Compound & Symmetry & Theory & Average DOS within approximately ±0.2 eV of the Fermi level [states/eV per atom] \\
\hline
rhombohedral titanium nitride Ti5N4 & R-3m, No. 166 & DFT-r2SCAN & 0.636 \\